compound & symmetry & case & method & remark & result \\
\hline
Ni$_3$Pt & C2/m & uniaxial [010] strain of +2%, laterally clamped & PBE & - & mean distance to the nearest neighbour 2.497 Å; shortest distance from Ni to its first shell of neighbours 2.453 Å; longest distance from Ni to its first shell of neighbours 2.813 Å \\
ordered Sc$_{0.5}$In$_{0.5}$N & R-3m & uniaxial [0001] strain of +1.6%, laterally clamped & PBEsol & - & mean distance to the nearest neighbour 2.275 Å; shortest distance from Sc to its first shell of neighbours 2.256 Å; longest distance from Sc to its first shell of neighbours 2.256 Å \\
ZrMoS$_4$ & - & freestanding sheet & PBEsol & - & mean distance to the nearest neighbour 2.437 Å; height between the outermost atoms 3.184 Å; lattice constant a 3.300 Å; lattice constant b 5.840 Å; mean distance from the Zr site to its 6 nearest neighbours 2.540 Å \\
Fe$_7$O$_8$ & R-3m & ε_[0001] = -3%, uniaxial & PBEsol & doubtful & mean distance to the nearest neighbour 2.065 Å; shortest distance from Fe to its first shell of neighbours 2.041 Å \\
YInGa2N4 & P2/m & on the lattice of YInAl2N4 & PBEsol & - & mean distance to the nearest neighbour 2.147 Å; mean distance from the Ga site to its 6 nearest neighbours 2.134 Å \\
Cs$_4$Si$_3$Se$_3$ & Fmm2 & at the lattice parameters of Cs$_4$Si$_3$Te$_3$ & r2SCAN & - & mean distance to the nearest neighbour 2.926 Å; mean distance from the Se site to its first shell of neighbours 2.489 Å \\
InCd$_3$ & Immm & uniaxial [100] strain of +1.6%, laterally clamped & PBEsol & - & mean distance to the nearest neighbour 2.972 Å; shortest distance from In to its first shell of neighbours 2.972 Å; longest distance from In to its first shell of neighbours 3.249 Å \\
Al$_2$Ru$_3$Nb & Cmmm & uniaxial [001] strain of +3.6%, laterally clamped & PBEsol & - & mean distance to the nearest neighbour 2.643 Å; shortest distance from Nb to its first shell of neighbours 2.669 Å; longest distance from Nb to its first shell of neighbours 2.670 Å \\